{"formula": "polar orthorhombic (Pca21) HfO2 with Sr on 3.12% of the cation sites and compensating vacancies on 1.56% of the O sites", "case": "(111) film at 0% biaxial strain, one quasi-random Hf31SrO63 cell", "xc": "r2SCAN", "remark": "not checked against measurements", "ε_r^S (static, mean)": 21.8, "ε_zz^S (static, z along the film normal)": 22.1, "⟨ε_∞⟩": 4.65, "static dielectric constant for E ∥ a (long axis), clamped cell": 19.5, "constant-strain static dielectric constant, b-axis component": 23.1, "static dielectric constant along the polar c axis at fixed strain": 22.7}
{"formula": "orthorhombic Al1 Hf1", "sg": "Cmcm", "case": "random distribution of Al on the Hf sublattice, 6.2 defects per 100 lattice sites, i.e. 12% of the Hf sublattice", "xc": "r²SCAN on PBEsol geometries", "DOS at E_F [states/(eV atom)]": 0.50}
{"formula": "OSG network (SiCOH) of composition Si30C10O55H30 with a third as many CH3 groups as silicon atoms", "case": "reaction Si-O + HF → Si-F + H-O of one molecule with one Si-O bond, state: product, site: one bond picked for low E_TS, r = 1.64 Å, attacked Si coordination: 3 O + 1 C, leaving O coordination: 2 Si at 124° to the bond", "xc": "r²SCAN+rVV10", "remark": "the glass is a bond-switching model", "distance of the departing oxygen atom from the attacked silicon atom [angstrom]": 3.37, "Si···F separation of the attacked centre and the guest molecule's F [angstrom]": 1.60, "interatomic distance between the reacting molecule's F and the migrating H [angstrom]": 2.14, "d(O_leaving–H_transferred) [angstrom]": 0.96}
{"formula": "RuHCl(CO)3 on the Al-terminated (100) surface of RuAl", "xc": "RPBE//rev-vdW-DF2", "remark": "the same calculation in rev-vdW-DF2 missed its lab check; some starts fell apart, so it may be short-lived", "formation energy relative to Ru(s), CH4(g), H2O(g), HCl(g) and H2(g) [eV]": 3.72}
{"formula": "gas-phase dissociation BMe2(NHMe) → BMe2 + NHMe", "xc": "PBE0-D3(BJ)//ωB97X-D3(BJ)", "remark": "not checked against measurements", "bond strength (BDE, 0 K) [eV]": 5.40}
{"formula": "α-cristobalite SiO2(101) with a single-silanol density of 4.9 nm⁻²", "case": "reaction O-H* + AlHMe2 → O-AlMe2* + H2 (first ligand exchange), 1.63 nm² supercell", "xc": "r²SCAN+rVV10", "remark": "this method missed its lab check on barriers", "activation energy from the adsorbed state [eV]": 0.60, "transition-state energy relative to the separated reactants [eV]": -0.76, "E_a,rev (from adsorbed products) [eV]": 1.49}
{"formula": "the aqueous cleavage of the Si-O bond of Si(OH)2F-OSi(OH)3 (a cluster model of SiO2) by water (helped by HF)", "case": "3 further explicit waters, etchant at 1 mol/L, associative path", "xc": "ωB97M-V/SMD//B3LYP-D4", "remark": "this method missed its lab check", "E_elec(RC) rel. to isolated reactants [kJ mol⁻¹]": -66.4, "electronic energy of the first saddle point (Si–O bond formation) measured from the separated reactants [kJ mol⁻¹]": -40.0, "E_el(adduct intermediate) − E_el(separated reactants) [kJ mol⁻¹]": -43.3, "electronic energy change from the separated reactants to the second transition state, in which the Si–O bond is cleaved and 3 H transfers take place [kJ mol⁻¹]": 12.2, "electronic energy of the post-reactive complex measured from the reactants at infinite separation [kJ mol⁻¹]": -44.0}
{"formula": "cubic palladium", "sg": "Fm-3m", "case": "interstitial hydrogen atom (H_i), p(H2) = 1 bar, compound formation neglected", "xc": "RPBE on rescaled r²SCAN geometries", "remark": "run without spin, though r2SCAN would give the crystal moments; beyond the dilute limit, so only a formal value", "base-10 logarithm of the solid solubility of hydrogen at 100 °C in atoms per matrix atom": -1.9}